perturbation theory (r²SCAN) predicts that monoclinic Ga$_{2}$Te$_{3}$ (gallium telluride) (space group Cc) has a high-frequency dielectric constant ε$_{∞}$ used in the AMSET calculation of 9.9.
r2SCAN gives a (102) slab of tetragonal Na$_{7}$Ca$_{2}$Pd intermetallic (space group P4/mmm) a work function φ of 2.73 eV.
r2SCAN gives rhombohedral Sc$_{3}$Ga$_{4}$O$_{10}$ (scandium gallium oxide) (space group R-3m) a calculated density of 4.85 g/cc, an energy relative to the most stable decomposition products of 106 meV per atom, an energy of cohesion of 5.78 eV atom⁻¹ and a N(E$_{F}$) of 0.13 per eV per atom.
r²SCAN+U gives tetragonal Fe$_{5}$O$_{8}$ (iron oxide) (space group P4$_{3}$2$_{1}$2) a V/N of 11.2 Å3/atom.
r2SCAN predicts that orthorhombic RaSiO$_{3}$ (space group Pnma) has a net magnetic moment μ of 0.00 μB per atom.
r2SCAN predicts that LiMgTa2S4Cl (space group P-6c2) has a bulk modulus K of 80 GPa.
r2SCAN predicts that Nb4MoSiP2 (space group I4/mcm) has a net magnetic moment μ of 0.00 μB per atom.
HSE06 predicts that hexagonal Mg$_{3}$TeSe$_{2}$ (space group P6$_{3}$/mmc) has a theoretical E$_{g}$^dir of 2.18 eV.
Boltzmann equation in r²SCAN predicts that monoclinic Al$_{10}$Si$_{2}$O$_{19}$ (space group Pm) has a r2SCAN BTE coherent share of κ$_{lat}$ at room temperature of 3.73 %, a lattice thermal conductivity anisotropy ratio κ$_{max}$/κ$_{min}$ at room temperature (BTE, r2SCAN) of 5.14, a lattice contribution to the thermal conductivity along the least conducting axis at room temperature, calculated by solving the BTE with the r²SCAN functional of 6.90 W/(m K), a r2SCAN BTE mode-averaged phonon linewidth normalized by frequency at room temperature of 0.84 % and a Tr(κ$_{L}$)/3 at room temperature from DFT (r2SCAN) and the Boltzmann transport equation of 16.88 W/(m K).
r2SCAN predicts that rhombohedral Sc$_{7}$O$_{6}$N (space group R-3) has a calculated density of 4.55 g/cc, an energy relative to the most stable decomposition products of 55 meV per atom and a N(E$_{F}$) of 0.35 per eV per atom.
r2SCAN gives tetragonal TiMoRe$_{2}$ intermetallic (space group P4/mmm) an E$_{form}$ of -0.33 eV atom⁻¹.
r2SCAN predicts that a (011) slab of orthorhombic Co$_{2}$NiB (cobalt nickel boride) (space group Pnma) has a work function φ of 4.68 eV.
G0W0 with the Wannier-Mott model (from r²SCAN) predicts that Cs4Rb4Au7Br (space group P-43m) (remark: with the binding by the Wannier-Mott model) has a theoretical E$_{g}$^opt (G0W0+BSE) of 2.55 eV.
r2SCAN gives tetragonal Ca$_{3}$LaInO$_{4}$ (calcium lanthanum indium oxide) (space group I4mm) an E$_{form}$ of -2.78 eV atom⁻¹.
HSE06 predicts that LiBeSb (space group R3m) has a HSE06 electron DOS mass of 2.01 mₑ, an electron Fermi-surface complexity factor calculated with the HSE06 hybrid functional of 11.0, a smallest principal electron effective mass (HSE06) of 0.31 mₑ, a HSE06 electron effective mass along the heaviest direction of 1.04 mₑ, a min[E$_{CB2}$(k) − E$_{CB1}$(k)] for k near the CBM (HSE06) of 0.03 eV and an assured N$_{v}$*K* for electrons (HSE06) of 11.0.
r2SCAN predicts that orthorhombic Sr$_{2}$AuSi$_{3}$ (strontium gold silicide) (space group Fddd) has an E$_{form}$ of -0.69 eV atom⁻¹.